{"compound": "Zr2Hf3N5", "space_group": "C2/m", "system": "neutral N_i defect, vs. pure elements, 30 atoms/cell", "method": "r2SCAN+SOC", "remark": "doubtful: it includes the strain energy of another functional's geometry", "E_form [eV]": 2.37}
{"compound": "In2Sc2YN5", "space_group": "Cm", "system": "neutral V_Sc defect (site 2 of 2), vs. pure elements, 30 atoms/cell", "method": "MACE-MPA-0 (machine-learned potential)", "E_form [eV]": 6.85}
{"compound": "GaInAsSb", "space_group": "Pmm2", "system": "neutral Sb_As defect, vs. pure elements, 32 atoms/cell", "method": "DFT (LDA)", "remark": "doubtful: it includes the strain energy of another functional's geometry", "E_form [eV]": 0.13}
{"compound": "Ta2ScYO8", "space_group": "P2", "system": "neutral O_i defect, vs. pure elements, 24 atoms/cell", "method": "MS2", "remark": "doubtful: it includes the strain energy of another functional's geometry", "E_form [eV]": 0.98}
{"compound": "MoW2Si6", "space_group": "C2/m", "system": "neutral V_Si defect (next to 5 Si and 5 W), vs. pure elements, 27 atoms/cell", "method": "DFT-PBEsol", "E_form [eV]": 3.08}
{"compound": "MgO", "system": "neutral V_O defect, 54-atom supercell, Mg-rich conditions", "method": "DFT-PBE", "E_form [eV]": 1.24}
{"compound": "Ni2Pt2GeSi3", "space_group": "Pm", "system": "neutral V_Si defect (next to 2 Ni, 4 Pt and 2 Si), vs. pure elements, 32 atoms/cell", "method": "DFT (r2SCAN)", "remark": "doubtful: it includes the strain energy of another functional's geometry", "E_form [eV]": 1.51}
{"compound": "ZnK4P2", "space_group": "R-3m", "system": "neutral V_Zn defect, 28-atom supercell at +1% equibiaxial strain parallel to (0001), pure elements as reservoirs", "method": "DFT-PBEsol", "E_form [eV]": 1.85}